DFT results

Compound; Symmetry; System; Theory; Remark; Result
layer of Cl adatoms on RuSi(110) (CsCl structure, mixed Ru+Si termination); -; slab area 0.97 × 10⁻¹⁴ cm² per cell; r2SCAN+rVV10//rev-vdW-DF2; not checked against measurements; "mean formation energy per adsorbate (1.0 per nm², against Cl2(g)) -1.76 eV; mean formation energy per adsorbate (3.1 per nm², against Cl2(g)) -1.83 eV; mean formation energy per adsorbate (4.1 per nm², against Cl2(g)) -1.87 eV; mean formation energy per adsorbate (5.1 per nm², against Cl2(g)) -1.82 eV; mean formation energy per adsorbate (6.2 per nm², against Cl2(g)) -1.79 eV; mean formation energy per adsorbate (7.2 per nm², against Cl2(g)) -1.74 eV"
amorphous In-Ga-Zn oxide (In:Ga:Zn = 1:2:1); -; O atom (bonded to 3 In and 1 Zn at 2.10 to 2.20 Å), defect-free, quenched sample 3; r2SCAN meta-GGA; "such values missed their lab check; a learned potential made the glass"; "quadrupole coupling C_Q of ¹⁷O -2.94 MHz; field-gradient asymmetry η 0.14"
Ir_2 cluster on the clean Ti-terminated TiN(111) surface; -; minimum-energy configuration found, non-reacted with the surface; r2SCAN+rVV10; "this method missed its lab check; the program warned about an electronic state; the slab's magnetism may be an artefact"; "binding energy per atom against isolated adatoms (positive if bound) 0.03 eV; energy to detach one atom as an isolated adatom 0.06 eV"
Sc-doped m-Hf0.5Zr0.5O2 (P21/c), 6.25 cat% Sc, with 1.56% compensating O vacancies; -; Hf15Zr15Sc2O63 SQS supercell, one configuration, matched to the polar phase's (111) plane at +1% biaxial strain, own lowest-energy orientation; DFT (PBEsol); not checked against measurements; "shortest edge of the pseudocubic cell 4.925 Å; middle edge of the pseudocubic cell 5.082 Å; longest edge of the pseudocubic cell 5.286 Å"
one H substituting for O in amorphous InGaZnO4; -; site mean, EF set to the CBM, μ values = ½E(O2) and ½E(H2); DD-PBE0; "a learned potential made the glass; not checked against measurements; some of its traps are shallow in r2SCAN, and may ionise in a larger cell"; formation energy (charge -1) 4.37 eV
amorphous HfO2 surface with an OH density of 6.7 nm⁻²; -; inhibitor layer of 1-hexyne (bound by BuCCH + OH* → C6H9* + H2O), 1.19 nm² of surface per supercell; r2SCAN+rVV10; "this method missed its lab check on layers' densities and losses; one patch of a glass that a learned potential made; the full layer is unfavourable at 200 °C and 100 Pa"; "reaction energy per added molecule (from 4.2 to 5 per nm²) 0.89 eV; reaction energy per added molecule (from 5 to 5.9 per nm²) 1.15 eV"
C; Fd-3m; Cu_{C}, charge -1, spin 1, about C2v symmetry, nucleus: Cu with 8 C at 1.76 to 2.49 Å, part of the defect and with the most spin; HSE06 hybrid DFT; "transition-metal guests' couplings missed their lab check; much of the isotropic part may be the PAW potential's error; the orbital term is left out, and may be large"; "principal ⁶³Cu hyperfine value (smallest in size) -18.4 MHz; principal ⁶³Cu hyperfine value (middle in size) -96.6 MHz; principal ⁶³Cu hyperfine value (largest in size) -220 MHz; core-polarization part of the isotropic ⁶³Cu hyperfine coupling -50.7 MHz"
substitutional Ag on the Ni site at the Σ5(310)[001] symmetric tilt grain boundary of CsCl-type NiAl; -; solute coverage 3.86 atoms/nm²; PBEsol + Landauer transport; "the same calculation in r2SCAN missed its lab check on pure metals' clean boundaries; may not be converged"; "specific resistance added to the clean boundary's 0.125 fΩ m²; specific resistance 0.681 fΩ m²; mean electron reflection probability 40.6 %; Landauer conductance per area 0.5971 ×10¹⁵ S/m²"
bare Mo(110); -; Co atom (bonded to 7 C, and to 4 Mo of the surface) of intact adsorbed CoCp2, coverage 0.89 per nm²; PBEsol ΔSCF on r2SCAN+rVV10 geometries; "its lab check passed, but had no case like this; partly dissociated, with a bond stretched by over 18%; its calibration, in a metal, may not carry over; less sure for a transition metal in a compound"; core-level Co 2p3/2 binding energy (from the Fermi level, calibrated to one measured line) 778.58 eV
bare ruthenium(0001); -; "reaction Ru(acac)2(CO)2 → Ru(acac)2(CO)* + CO* (Ru(acac)2(CO)2 = bis(acetylacetonato)dicarbonylruthenium) at a full inhibitor layer of (dimethylamino)trimethylsilane (bound by SiMe3(NMe2) → SiC5H14N* + ½ H2; 1.9 per nm²), surface cell area 1.57 nm², p = 10 Pa"; transition-state theory on optB88-vdW//r2SCAN+rVV10; "not checked against measurements; a lower path may exist; from a constrained structure, not a true saddle; the inhibitors move aside, over an unknown barrier; the product can fall back, so it assumes a further step that takes 1 s; the top may be a constrained point on the way into the layer; with estimated vibrations"; "log10 of the net rate per site in s⁻¹, ignoring competing reactions (150 °C) 0.3; log10 of the net rate per site in s⁻¹, ignoring competing reactions (250 °C) -1.9; log10 of the net rate per site in s⁻¹, ignoring competing reactions (350 °C) -4.1"
beta-Si3N4; P6_3/m; O_{i}, charge +1, spin 1/2, about C1 symmetry, nucleus: N with 3 Si at 1.71 to 1.75 Å, 2.7 Å from the atom with the most spin; r2SCAN on HSE06 geometries; -; "quadrupole coupling eQVzz/h of ¹⁴N -2.08 MHz; net spin on the atom (in its Voronoi cell) 0.043 electrons"
ZB ZnO containing 8.33% beryllium (cation basis); -; no applied stress, one SQS realization with cell contents Zn44Be4O48; r2SCAN+rVV10; not checked against measurements; energy relative to the wurtzite phase 15.5 meV per formula unit
isolated neutral S–Rb diatomic system; -; lowest electronic state identified; scalar-relativistic r2SCAN; -; "highest occupied orbital energy (0.5 Å apart) -3.60 eV; highest occupied orbital energy (0.6 Å apart) -4.18 eV; highest occupied orbital energy (0.7 Å apart) -3.29 eV; highest occupied orbital energy (0.8 Å apart) -3.50 eV; highest occupied orbital energy (0.9 Å apart) -3.10 eV; highest occupied orbital energy (1 Å apart) -2.04 eV"
initially bare AlN(10-10), after adsorbing 6.5 H per nm²; -; reaction H(g) → H(surface), 0.93 nm² cell; RPBE//r2SCAN+rVV10; not checked against measurements; mean reaction energy (from zero up to this coverage) -3.01 eV
Ag2Sc; I4/mmm; structure optimized with r2SCAN; r2SCAN+SOC; -; "product ρλ of resistivity and mean free path (constant mean free path, along a) 16.0 ×10⁻¹⁶ Ω m²; product ρλ of resistivity and mean free path (constant mean free path, along c) 17.5 ×10⁻¹⁶ Ω m²; product ρλ of resistivity and mean free path (constant mean free path, from the conductivity's mean over directions) 16.5 ×10⁻¹⁶ Ω m²"
gas-phase reaction AlMe2(OMe) → AlHMe2 + HCHO; -; -; ωB97M(2)//PBE0-D3(BJ); "not checked against measurements; the saddle lies below the separated products"; activation enthalpy at 298 K (one step) 189.4 kJ/mol
ZrO2 (polar orthorhombic Pca2₁) doped with Sc on 6.25% of the cation sublattice and charge-balanced by vacancies on 1.56% of O sites; -; (111) film under 0% biaxial strain, one quasirandom Zr30Sc2O63 supercell, lowest of the unconstrained polarization-reversal paths found, 32 f.u. reversed; DFT-LDA; "not checked against measurements; its saddle is one of uniform reversal"; switching barrier 23.5 meV per formula unit
one nickel atom on a free-standing, defect-free hexagonal BN monolayer; -; -; HSE06+rVV10 on r2SCAN+rVV10 geometries; not checked against measurements; barrier to pass through the sheet from where it lands 5.88 eV
NH2/H-terminated Si(100)-(2×1) (one of each per dimer, all NH2 on the same side of the dimer row); -; "surface Si atom (bonded to 3 Si, and to Cl of the adsorbate; 1.8 Å below the adsorbate-free surface's top heavy atom) beside reacted Cl2 (split into Cl (on Si) and Cl (with no bond to the surface)), surface coverage 0.85 nm⁻²"; HSE06 ΔSCF on r2SCAN+rVV10 geometries; other products may be lower; "core-level Si 2p3/2 binding energy (from the vacuum level of the adsorbate-free surface, calibrated to one measured line) 104.23 eV; core-level Si 2p3/2 binding-energy shift (relative to the substrate's own line) 0.87 eV"
α-cristobalite SiO2(101) with 4.9 single silanols per nm²; -; "Si atom (in C2H6O2Si; bonded to 2 O, and to O of the surface) of the adsorbed product of the step O-Si(nPr)(OMe)2* + H → O-Si(OMe)2* + C3H8 (earlier: Si(nPr)(OMe)3 binds at O-H and loses OMe as MeOH), coverage 0.61 per nm²"; HSE06 ΔSCF on r2SCAN+rVV10 geometries; "its lab check passed, but had no case like this; the product may have lower forms"; "core-level Si 2p3/2 binding energy (from the vacuum level of the adsorbate-free surface, calibrated to one measured line) 108.44 eV; core-level Si 2p3/2 binding-energy shift (relative to the substrate's own line) -0.25 eV"
sapphire (Al2O3); -; Rh_{Al}, N↑ − N↓ equivalent to 0 μB at q = 0 and 1 μB at q = -1; r2SCAN meta-GGA; such energies were too low in their lab check; "vertical emission energy if radiative (electron capture at charge 0) 0.98 eV; vertical photoionization energy (electron release from charge -1) 3.96 eV; vertical emission energy if radiative (hole capture at charge -1) 3.19 eV; vertical photoionization energy (hole release from charge 0) 6.17 eV"
gaseous SiMe3(NHSiMe3); -; name: hexamethyldisilazane (HMDS); ωB97M-V without VV10//ωB97X-D3(BJ); -; dipole moment 0.48 D
gaseous Al(Me-amd)Cl2; -; Me-amd: N,N'-dimethylacetamidinate; ωB97X-D3(BJ); -; dipole moment 6.82 D
H interstitial in an amorphous Ga-Zn mixed oxide (Ga:Zn = 5:1 by moles of metal); -; 174-atom cell, configuration 7, Fermi energy at the conduction band edge, ½H2 reference; HSE06 hybrid DFT; "a learned potential made the glass; the activation energy is too high, to judge by measurements"; lowest formation energy plus long-range migration barrier (charge +1) 1.10 eV
W interstitial inside the layer of free-standing monolayer 2H-WSe2; -; -; HSE06 hybrid DFT; "the same atoms are lower as another defect; such sites, shapes and spins missed their lab check"; "net spin moment (charge +2) 0.0 μB; net spin moment (charge +1) 1 μB; net spin moment (charge 0) 0.0 μB; net spin moment (charge -1) 1 μB"
amorphous In-Zn mixed oxide with a molar In-to-Zn ratio of 1:1; -; O atom (of those within 4 Å) whose 1s level changes most at interstitial H (charge -1); LAK on r2SCAN geometries; "such values missed their lab check; a learned potential made the glass; some sites may ionize in a larger cell; some sites include a lasting rearrangement of the glass; most sites probably have a lower form"; size of the quadrupole coupling C_Q of ¹⁷O (mean over the 3 sites where it's bonded to 3 In and 1 Zn) 2.63 MHz
β-Ga2O3; C2/m; vacancy of O, on the O site with 3 Ga neighbours at a mean 1.91 Å, net spin 1 μB at charge +1 and 0 μB at charge 0, in a metastable form at charge 0; r2SCAN + one-dimensional multiphonon theory with HSE06 coupling; "one charge is never the lowest (negative U); from an extrapolated curve; near or past the s-wave limit, so it only shows fast capture; such values missed their lab check badly, and real capture can be far faster"; direct multiphonon capture cross-section at 300 K (electron capture at charge +1) 2.6e-12 cm²
reaction Al(CH3)2ClF* + RhF5* → Rh(CH3)F5* + Al(CH3)ClF* on the Al/Rh-terminated RhAl(110) surface; -; -; RPBE//rev-vdW-DF2; "only an estimate, as no saddle converged; further bonds break past the saddle"; activation barrier from the separately adsorbed reactants 1.06 eV
hexagonal GaN; -; As_{i}, μi = μi(pure element) for every species; r2SCAN with HSE06 band edges; "a lower state may be missing; not checked against measurements"; "formation energy with Fermi level in mid gap 7.93 eV; most stable charge with Fermi level in mid gap 1 e"
the gas-phase dissociative ionization e⁻ + SnCl2(OMe) → SnCl2 + OCH3⁺ (rearranged) + 2 e⁻; -; -; ωB97M-V//ωB97X-D3(BJ); not checked against measurements; thermochemical threshold energy at 0 K 8.43 eV
a-InGaZnO (In:Ga:Zn = 1:3:2); -; O atom (bonded to 1 Ga and 2 Zn at 1.85 to 1.95 Å), defect-free quenched configuration #1; LAK on r2SCAN geometries; "such values missed their lab check; a learned potential made the glass"; quadrupole coupling C_Q of ¹⁷O 4.17 MHz
gaseous Ni(NMe2); -; name: (dimethylamido)nickel; ωB97M-V//ωB97X-D3(BJ); -; change in the cation's energy on relaxing from the neutral's geometry -0.04 eV